Simulation summary

According to PBE0-D3(BJ)//ωB97X-D3(BJ), the exit-channel complex of the gas-phase Al(CH3)2Cl + SiH2I2 → Al(CH3)ClI + SiH2ICH3 ligand exchange (multiplicity: singlet) (remark: not checked against measurements) has an enthalpy change from the free reactants at 298 K of -123.0 kJ/mol. According to PW6B95-D3(BJ)//ωB97X-D3(BJ), the reactant complex of the gas-phase protolysis SiH(N(CH3)2)3 + HCl → SiCl(N(CH3)2)3 + H2 (singlet) (remark: not checked against measurements) has an enthalpy change from the free reactants at 298 K of -34.6 kJ/mol. According to PBE0-D3(BJ)//ωB97X-D3(BJ), the reactant complex of the gas-phase ligand exchange TiH3Cl + AlH3 → TiH4 + AlH2Cl (singlet) (remark: not checked against measurements) has an enthalpy change from the free reactants at 298 K of -191.7 kJ/mol. According to PBE0-D3(BJ)//ωB97X-D3(BJ), an intermediate of the gas-phase oxidative addition Ru(chd)(CO)2 + PH3 → RuH(PH2)(chd)(CO)2 (singlet, with both the old and the new bonds; chd: 1,3-cyclohexadiene) (remark: not checked against measurements) has an enthalpy change from the free reactants at 298 K of -74.2 kJ/mol. At the PBE0-D3(BJ)//ωB97X-D3(BJ) level, the reactant complex of the gas-phase ligand exchange MoH(O)2Br + AlH3 → MoH2(O)2 + AlH2Br (singlet) (remark: not checked against measurements) shows an enthalpy change from the free reactants at 298 K of -104.1 kJ/mol. At the PW6B95-D3(BJ)//ωB97X-D3(BJ) level, the precursor complex in the gas-phase ligand metathesis of GaF3 with SiCl4 giving GaClF2 and SiCl3F (multiplicity: singlet) (remark: not checked against measurements) shows an enthalpy change from the free reactants at 298 K of -37.0 kJ/mol. According to PW6B95-D3(BJ)//ωB97X-D3(BJ), the reactant complex (RC) for the abstraction Al(C2H5)3(g) + NH2(g) → Al(C2H4)(C2H5)2(g) + NH3(g) (multiplicity = 2) (remark: not checked against measurements) has an enthalpy change from the free reactants at 298 K of -172.0 kJ/mol. According to ωB97M-V//ωB97X-D3(BJ), the reactant complex of the gas-phase reaction Mo(MeCp)(CO)(NO) + Si(OH)(CH3)(OSiH3)2 → MoH(OSi(CH3)(OSiH3)2)(MeCp)(CO)(NO) (singlet; second reactant: a molecular model of a silanol beside a methyl; surface modeled: a low-k organosilicate) (remark: not checked against measurements) has an enthalpy change from the free reactants at 298 K of -174.1 kJ/mol. At the PBE0-D3(BJ)//ωB97X-D3(BJ) level, the pre-reaction complex of the gas-phase protolysis Ti(OH)2F2 + H2O → Ti(OH)3F + HF (multiplicity: singlet) (remark: not checked against measurements) shows an enthalpy change from the free reactants at 298 K of -36.5 kJ/mol. According to PBE0-D3(BJ)//ωB97X-D3(BJ), the reactant complex of the gas-phase abstraction CuI + SiCl3 → Cu + SiCl3I (doublet) (remark: not checked against measurements) has an enthalpy change from the free reactants at 298 K of -119.0 kJ/mol. At the PBE0-D3(BJ)//ωB97X-D3(BJ) level, an intermediate minimum on the potential energy surface for the gas-phase oxidative addition Mo(CH2CHCHCH2)2 + H2 → MoH2(CH2CHCHCH2)2 (triplet state, old and new bonds both present) (remark: not checked against measurements) shows an enthalpy change from the free reactants at 298 K of -8.3 kJ/mol. At the ωB97M-V//ωB97X-D3(BJ) level, the reactant complex for gas-phase oxidative addition of SiH2Cl2 to NiCl2 to give Ni(SiH2Cl)Cl3 (on the triplet surface) (remark: not checked against measurements) shows an enthalpy change from the free reactants at 298 K of -41.3 kJ/mol. According to ωB97M-V//ωB97X-D3(BJ) (ωB97X-V for some structures), the reactant complex of the gas-phase oxidative addition Ru(PhEt) + HBr → RuH(PhEt)Br (triplet; PhEt: ethylbenzene) (remark: not checked against measurements) has an enthalpy change from the free reactants at 298 K of -53.6 kJ/mol. At the r2SCAN-D4//ωB97X-D3(BJ) level, the reactant complex of the gas-phase ligand exchange Hf(N(CH3)2)3Cp + AlH3 → HfH(N(CH3)2)3 + AlH2Cp (multiplicity: singlet) (remark: not checked against measurements) shows an enthalpy change from the free reactants at 298 K of -163.0 kJ/mol. According to r2SCAN-D4//ωB97X-D3(BJ), an intermediate minimum on the potential energy surface for the gas-phase ligand exchange WBr5 + TiCl4 → WBr4Cl + TiBrCl3 (doublet (S = 1/2), with the breaking bond not yet broken and the forming bond already formed) (remark: not checked against measurements; strong spin-orbit coupling is left out) has an enthalpy change from the free reactants at 298 K of -14.1 kJ/mol. At the ωB97M-V//ωB97X-D3(BJ) level, the product complex of the gas-phase protolysis Rh(C2H4)2Cp + CH3CH2OH → Rh(CH3CH2O)(C2H4)2 + CpH (singlet) (remark: not checked against measurements) shows an enthalpy change from the free reactants at 298 K of 105.0 kJ/mol. According to PW6B95-D3(BJ)//ωB97X-D3(BJ) (ωB97X-V for some structures), the reactant complex of the gas-phase ligand exchange Ni(tmeda)Cl2 + SiH2I2 → Ni(tmeda)ClI + SiH2ClI (triplet; tmeda: tetramethylethylenediamine) (remark: not checked against measurements) has an enthalpy change from the free reactants at 298 K of -35.4 kJ/mol. According to ωB97M-V//ωB97X-D3(BJ), the product complex of the gas-phase protolysis Ir(CH2CHCHCH2)Cp + N2H4 → Ir(CH2CHCHCH2)(NH2NH) + CpH (multiplicity: singlet) (remark: not checked against measurements) has an enthalpy change from the free reactants at 298 K of 80.8 kJ/mol. At the PBE0-D3(BJ)//ωB97X-D3(BJ) level, the reactant complex of the gas-phase ligand exchange MgCp2 + AlCl3 → MgCpCl + AlCpCl2 (multiplicity: singlet) (remark: not checked against measurements) shows an enthalpy change from the free reactants at 298 K of -86.5 kJ/mol. At the PBE0-D3(BJ)//ωB97X-D3(BJ) level, the post-reactive complex in the gas-phase abstraction reaction of O atoms with Ga(C2H5)3 to give Ga(CH3CH)(C2H5)2 and OH (on the triplet surface) (remark: not checked against measurements) shows an enthalpy change from the free reactants at 298 K of -224.2 kJ/mol. According to PBE0-D3(BJ)//ωB97X-D3(BJ), the product complex of the gas-phase ligand exchange IrCl3 + AlI3 → IrCl2I + AlClI2 (triplet) (remark: not checked against measurements; strong spin-orbit coupling is left out) has an enthalpy change from the free reactants at 298 K of -241.9 kJ/mol. According to PBE0-D3(BJ)//ωB97X-D3(BJ), the product complex of the gas-phase reaction Hf(MeCp)2(CH3)2 + SiH(NH2)3 → HfH(MeCp)(CH3)2 + Si(NH2)3(cyclo[C(CH3)CHCHCHCH]) (singlet; second reactant: a molecular model of a hydride on nitride; surface modeled: silicon nitride) (remark: not checked against measurements) has an enthalpy change from the free reactants at 298 K of 89.4 kJ/mol. At the PW6B95-D3(BJ)//ωB97X-D3(BJ) level, the reactant complex of the gas-phase protolysis AlCl2F + HF → AlClF2 + HCl (singlet) (remark: not checked against measurements) shows an enthalpy change from the free reactants at 298 K of -58.4 kJ/mol. At the PBE0-D3(BJ)//ωB97X-D3(BJ) level, the precursor complex in the gas-phase ligand metathesis of MoBr4 with SiH(CH3)3 giving MoHBr3 and SiBr(CH3)3 (on the triplet surface) (remark: not checked against measurements) shows an enthalpy change from the free reactants at 298 K of -45.7 kJ/mol. At the PW6B95-D3(BJ)//ωB97X-D3(BJ) level, the precursor complex in the gas-phase ligand metathesis of WH(CH3)5 with AlH3 giving WH2(CH3)4 and AlH2(CH3) (multiplicity: singlet) (remark: not checked against measurements) shows an enthalpy change from the free reactants at 298 K of -140.9 kJ/mol. At the r2SCAN-D4//ωB97X-D3(BJ) level, the precursor complex for the gas-phase CuCl + SiHCl → Cu(SiHCl2) insertion (multiplicity: singlet) (remark: not checked against measurements) shows an enthalpy change from the free reactants at 298 K of -224.0 kJ/mol. According to PBE0-D3(BJ)//ωB97X-D3(BJ), the reactant complex of the gas-phase abstraction Pt(MeCp)(CH3)3 + O → Pt(MeCp)(CH2)(CH3)2 + OH (on the triplet surface) (remark: not checked against measurements) has an enthalpy change from the free reactants at 298 K of -61.1 kJ/mol. At the PW6B95-D3(BJ)//ωB97X-D3(BJ) level, the product complex of the gas-phase protolysis Al(CH3CH(CH3)O)(CH3)2 + CH3CH2OH → Al(CH3CH2O)(CH3)2 + CH3CH(CH3)OH (singlet) (remark: not checked against measurements) shows an enthalpy change from the free reactants at 298 K of -87.0 kJ/mol. At the PBE0-D3(BJ)//ωB97X-D3(BJ) level, the precursor complex in the gas-phase ligand metathesis of TaH3Br2 with AlH3 giving TaH4Br and AlH2Br (multiplicity: singlet) (remark: not checked against measurements) shows an enthalpy change from the free reactants at 298 K of -167.7 kJ/mol. According to PBE0-D3(BJ)//ωB97X-D3(BJ), the exit-channel complex of the gas-phase PtF6 + Al(CH3)2Cl → PtClF5 + Al(CH3)2F ligand exchange (on the triplet surface) (remark: not checked against measurements; strong spin-orbit coupling is left out) has an enthalpy change from the free reactants at 298 K of -421.7 kJ/mol. According to PW6B95-D3(BJ)//ωB97X-D3(BJ), an intermediate minimum on the potential energy surface for the gas-phase ligand exchange NiCl2 + In(CH3)3 → Ni(CH3)Cl + In(CH3)2Cl (triplet state, old and new bonds both present) (remark: not checked against measurements) has an enthalpy change from the free reactants at 298 K of -110.0 kJ/mol. At the r2SCAN-D4//ωB97X-D3(BJ) level, an intermediate minimum on the potential energy surface for the gas-phase ligand exchange Ga(C2H5)2F + Zn(C2H5)2 → Ga(C2H5)3 + Zn(C2H5)F (2S+1 = 1, both reactant-side and product-side bonds present) (remark: not checked against measurements) shows an enthalpy change from the free reactants at 298 K of -72.5 kJ/mol.